AlN [Fm-3m] was studied in rSCAN, where its theoretical band gap equals 5.53 eV. Experiment gives AlN (phase not stated) a band gap of 6.28 eV (5 K, direct, optical absorption). Within DFT-PBEsol, Cu2HgGeS3Te [#8] is found to have a lowest optical phonon at the zone centre (negative if imaginary) of 36.65 cm⁻¹. A neutral vacant Sc site (12-fold site) in Sc-Co-In compound Sc3CoIn2 [#123] (24-atom host supercell) was studied in DFT (r2SCAN), where its mean outward shift of the defect site's first shell of neighbours equals -0.060 Å and its largest shift of a host atom equals 0.090 Å. Within PET-MAD-S 1.6 (machine-learned potential), the W-Rh-Zn compound W2Rh3Zn [#123] is found to have a lowest optical phonon at the zone centre (negative if imaginary) of 76.52 cm⁻¹. A neutral vacant Ba site in potassium barium antimonide KBaSb [#157] (27-atom host supercell) was studied in DD-r²SCANH, where its theoretical widest gap near the Fermi level equals 1.215 eV and its largest spin moment on one atom equals 0.377 μB. The (11-20) surface of MgSc4PdCu2 [R-3m] (11.7 Å film) was studied in DFT (r2SCAN), where its surface energy equals 1.25 J/m2. A (001) film of scandium bismuth selenide Sc5Bi4Se (thickness ≈ 15 Å, indices referred to the ordered cell) was studied in DFT (LDA), where its density of states within about 0.2 eV of the Fermi level equals 0.313 states/eV per atom. the Co-Pt compound Co5Pt2 [#12] was studied in EAM (force field) (remark: without LO-TO splitting), where its highest zone-center phonon frequency equals 261 cm-1. A neutral H interstitial in LaRhGa [P4/nmm] (24-atom cell) was studied in DFT (r2SCAN), where its density of states within about 0.4 eV of the Fermi level equals 0.632 states/eV per atom. The (001) face of Sr-Mg-Sn compound SrMgSn [#62] (thickness t = 13.1 Å) was studied in DFT (r2SCAN), where its electron affinity equals 2.14 eV. Al6NP3As2 [#6] was studied in mTASK, where its mean electron effective mass equals 0.29 m_e. Within r²SCAN+rVV10, Rb incorporated on the Ba sublattice in Ba-Ti-Bi compound BaTiBi3 [#194] (1-in-6 replacement) is found to have a density of states within about 0.4 eV of the Fermi level of 0.595 states/eV per atom.